Computed values

| Crystal | System | Theory | Remark | Ground-state partial charge on Hf from Bader analysis [e] | net Bader charge of the core-ionized hafnium atom, core-hole charge included [e] | Screening electrons gained by the adsorbate with the core hole (Bader count, which overstates charge transfer) |
|---|---|---|---|---|---|---|
| aminated (001) surface of monoclinic HfO<sub>2</sub> with 3.8 bridging NH<sub>2</sub> and 3.8 bridging OH groups per nm² | Hf atom (bonded to 4 Cl, and to O and N of the surface) of intact adsorbed HfCl4, 0.95 nm⁻² coverage | r²SCAN on r²SCAN+rVV10 geometries | the surface is metastable, as it has a lower form | 2.44 | 2.45 | 0.32 |